First-principles data

Within r2SCAN, Co2Hf3Sc (space group Pmc2_1) is found to have a mean atoms-in-molecules (AIM) charge on Sc of 1.40 e, a mean atoms-in-molecules (AIM) charge on Hf of 1.05 e and a mean atoms-in-molecules (AIM) charge on Co of -2.28 e.

Within r2SCAN, Ta2Zn3Ge (space group P63/mmc) is found to have a mean atoms-in-molecules (AIM) charge on Ta of 0.66 e, a mean atoms-in-molecules (AIM) charge on Zn of -0.22 e and a mean atoms-in-molecules (AIM) charge on Ge of -0.67 e.

Within r²SCAN+U+rVV10, InSnVCl6 (space group P312) is found to have a mean atoms-in-molecules (AIM) charge on In of 0.86 e, a mean atoms-in-molecules (AIM) charge on Sn of 1.38 e, a mean atoms-in-molecules (AIM) charge on V of 1.76 e and a mean atoms-in-molecules (AIM) charge on Cl of -0.67 e.

Within r2SCAN, Sr2YSbO6 (space group P21/c) is found to have a mean atoms-in-molecules (AIM) charge on Sr of 1.62 e, a mean atoms-in-molecules (AIM) charge on Y of 2.22 e, a mean atoms-in-molecules (AIM) charge on Sb of 3.05 e and a mean atoms-in-molecules (AIM) charge on O of -1.42 e.

Within r2SCAN, CsHSeO3 (space group P-1) is found to have a mean atoms-in-molecules (AIM) charge on Cs of 0.90 e, a mean atoms-in-molecules (AIM) charge on H of 0.63 e, a mean atoms-in-molecules (AIM) charge on Se of 1.99 e and a mean atoms-in-molecules (AIM) charge on O of -1.17 e.

Within r2SCAN, Ba2RuIr3O12 (space group Cm) is found to have a mean atoms-in-molecules (AIM) charge on Ba of 1.68 e, a mean atoms-in-molecules (AIM) charge on Ru of 2.18 e, a mean atoms-in-molecules (AIM) charge on Ir of 2.10 e and a mean atoms-in-molecules (AIM) charge on O of -0.99 e.

Mg2Ag (space group P-62m) was studied in r2SCAN, where its mean atoms-in-molecules (AIM) charge on Mg equals 1.40 e and its mean atoms-in-molecules (AIM) charge on Ag equals -2.81 e.

Within r2SCAN, orthorhombic AlO3Yb is found to have a mean atoms-in-molecules (AIM) charge on Yb of 2.16 e, a mean atoms-in-molecules (AIM) charge on Al of 2.59 e and a mean atoms-in-molecules (AIM) charge on O of -1.58 e.

Cu2FeO9Sr3 (space group P-3m1) was studied in r2SCAN, where its mean atoms-in-molecules (AIM) charge on Sr equals 1.63 e, its mean atoms-in-molecules (AIM) charge on Cu equals 1.44 e, its mean atoms-in-molecules (AIM) charge on Fe equals 1.94 e and its mean atoms-in-molecules (AIM) charge on O equals -1.08 e.

BKSe3Tl2 (space group P2_1/m) was studied in r²SCAN+rVV10, where its mean atoms-in-molecules (AIM) charge on K equals 0.83 e, its mean atoms-in-molecules (AIM) charge on Tl equals 0.51 e, its mean atoms-in-molecules (AIM) charge on B equals 0.93 e and its mean atoms-in-molecules (AIM) charge on Se equals -0.92 e.

Within r²SCAN+rVV10, La4SbSnTe2 (space group P2/m) is found to have a mean atoms-in-molecules (AIM) charge on La of 1.55 e, a mean atoms-in-molecules (AIM) charge on Sn of -1.79 e, a mean atoms-in-molecules (AIM) charge on Sb of -1.68 e and a mean atoms-in-molecules (AIM) charge on Te of -1.36 e.

CoMn3 (space group Immm) was studied in r2SCAN, where its mean atoms-in-molecules (AIM) charge on Mn equals 0.19 e and its mean atoms-in-molecules (AIM) charge on Co equals -0.57 e.

AuBr2ClCs (space group I4/mmm) was studied in r²SCAN+rVV10, where its mean atoms-in-molecules (AIM) charge on Cs equals 0.87 e, its mean atoms-in-molecules (AIM) charge on Au equals 0.46 e, its mean atoms-in-molecules (AIM) charge on Br equals -0.39 e and its mean atoms-in-molecules (AIM) charge on Cl equals -0.55 e.

Within r²SCAN+rVV10, La3ScTe4 (space group Cmmm) is found to have a mean atoms-in-molecules (AIM) charge on La of 1.47 e, a mean atoms-in-molecules (AIM) charge on Sc of 1.54 e and a mean atoms-in-molecules (AIM) charge on Te of -1.49 e.

C11H16BrN (space group P21) was studied in r²SCAN+rVV10, where its mean atoms-in-molecules (AIM) charge on C equals 0.04 e, its mean atoms-in-molecules (AIM) charge on H equals 0.09 e, its mean atoms-in-molecules (AIM) charge on N equals -1.04 e and its mean atoms-in-molecules (AIM) charge on Br equals -0.75 e.

TiMnRh2 (space group Fm-3m) was studied in r2SCAN, where its mean atoms-in-molecules (AIM) charge on Ti equals 1.53 e, its mean atoms-in-molecules (AIM) charge on Mn equals 0.72 e and its mean atoms-in-molecules (AIM) charge on Rh equals -1.13 e.

Rh6TiZn5 (space group Cmmm) was studied in r2SCAN, where its mean atoms-in-molecules (AIM) charge on Ti equals 1.57 e, its mean atoms-in-molecules (AIM) charge on Rh equals -0.61 e and its mean atoms-in-molecules (AIM) charge on Zn equals 0.42 e.

InGa4Bi (space group P6/mmm) was studied in r2SCAN, where its mean atoms-in-molecules (AIM) charge on In equals 0.32 e, its mean atoms-in-molecules (AIM) charge on Ga equals -0.11 e and its mean atoms-in-molecules (AIM) charge on Bi equals 0.10 e.

CuPt2Rh (space group R-3m) was studied in r2SCAN, where its mean atoms-in-molecules (AIM) charge on Rh equals 0.15 e, its mean atoms-in-molecules (AIM) charge on Pt equals -0.24 e and its mean atoms-in-molecules (AIM) charge on Cu equals 0.34 e.

Within r²SCAN+rVV10, Ag2Br5KNa2 (space group C2/m) is found to have a mean atoms-in-molecules (AIM) charge on K of 0.82 e, a mean atoms-in-molecules (AIM) charge on Na of 0.87 e, a mean atoms-in-molecules (AIM) charge on Ag of 0.53 e and a mean atoms-in-molecules (AIM) charge on Br of -0.72 e.

Within r2SCAN, CuPtTiZn (space group F-43m) is found to have a mean atoms-in-molecules (AIM) charge on Ti of 1.53 e, a mean atoms-in-molecules (AIM) charge on Pt of -1.56 e, a mean atoms-in-molecules (AIM) charge on Cu of -0.26 e and a mean atoms-in-molecules (AIM) charge on Zn of 0.29 e.

Cu2HgSnSe4 (space group Pmn21) was studied in r²SCAN+rVV10, where its mean atoms-in-molecules (AIM) charge on Cu equals 0.43 e, its mean atoms-in-molecules (AIM) charge on Hg equals 0.40 e, its mean atoms-in-molecules (AIM) charge on Sn equals 1.21 e and its mean atoms-in-molecules (AIM) charge on Se equals -0.62 e.

Within r2SCAN, Na2Ru(NO)(NO2)4(OH)·2H2O (space group C2/m) is found to have a mean atoms-in-molecules (AIM) charge on Na of 0.90 e, a mean atoms-in-molecules (AIM) charge on Ru of 1.57 e, a mean atoms-in-molecules (AIM) charge on N of 0.41 e, a mean atoms-in-molecules (AIM) charge on H of 0.61 e and a mean atoms-in-molecules (AIM) charge on O of -0.70 e.

Cs3F7Pb2 (space group I4/mmm) was studied in r2SCAN, where its mean atoms-in-molecules (AIM) charge on Cs equals 0.91 e, its mean atoms-in-molecules (AIM) charge on Pb equals 1.57 e and its mean atoms-in-molecules (AIM) charge on F equals -0.84 e.

Bi2ZnTiO6 (space group Cm) was studied in r²SCAN+rVV10, where its mean atoms-in-molecules (AIM) charge on Bi equals 1.92 e, its mean atoms-in-molecules (AIM) charge on Zn equals 1.33 e, its mean atoms-in-molecules (AIM) charge on Ti equals 2.27 e and its mean atoms-in-molecules (AIM) charge on O equals -1.24 e.

minyulite (KAl2(PO4)2F·4H2O) was studied in r²SCAN+rVV10, where its mean atoms-in-molecules (AIM) charge on K equals 0.89 e, its mean atoms-in-molecules (AIM) charge on Al equals 2.62 e, its mean atoms-in-molecules (AIM) charge on H equals 0.65 e, its mean atoms-in-molecules (AIM) charge on P equals 3.90 e, its mean atoms-in-molecules (AIM) charge on O equals -1.52 e and its mean atoms-in-molecules (AIM) charge on F equals -0.91 e.

C24H22N4O8S2 (space group P-1) was studied in r²SCAN+rVV10, where its mean atoms-in-molecules (AIM) charge on C equals 0.19 e, its mean atoms-in-molecules (AIM) charge on H equals 0.25 e, its mean atoms-in-molecules (AIM) charge on O equals -1.32 e, its mean atoms-in-molecules (AIM) charge on N equals -1.44 e and its mean atoms-in-molecules (AIM) charge on S equals 3.16 e.

Ga4IrSc (space group Cmcm) was studied in r2SCAN, where its mean atoms-in-molecules (AIM) charge on Sc equals 1.58 e, its mean atoms-in-molecules (AIM) charge on Ir equals -1.63 e and its mean atoms-in-molecules (AIM) charge on Ga equals 0.01 e.

AlCTaTi (space group P-3m1) was studied in r2SCAN, where its mean atoms-in-molecules (AIM) charge on Ti equals 1.45 e, its mean atoms-in-molecules (AIM) charge on Ta equals 0.98 e, its mean atoms-in-molecules (AIM) charge on Al equals -0.40 e and its mean atoms-in-molecules (AIM) charge on C equals -2.02 e.

GaPt2Rh (space group P4/mmm) was studied in r2SCAN, where its mean atoms-in-molecules (AIM) charge on Pt equals -0.43 e, its mean atoms-in-molecules (AIM) charge on Rh equals -0.05 e and its mean atoms-in-molecules (AIM) charge on Ga equals 0.91 e.

Au3CsK2P2 (space group R-3m) was studied in r²SCAN+rVV10, where its mean atoms-in-molecules (AIM) charge on Cs equals 0.75 e, its mean atoms-in-molecules (AIM) charge on K equals 0.79 e, its mean atoms-in-molecules (AIM) charge on Au equals -0.36 e and its mean atoms-in-molecules (AIM) charge on P equals -0.63 e.

HfPd4SnZn2 (space group P4/mmm) was studied in r2SCAN, where its mean atoms-in-molecules (AIM) charge on Hf equals 1.81 e, its mean atoms-in-molecules (AIM) charge on Pd equals -0.78 e, its mean atoms-in-molecules (AIM) charge on Zn equals 0.32 e and its mean atoms-in-molecules (AIM) charge on Sn equals 0.65 e.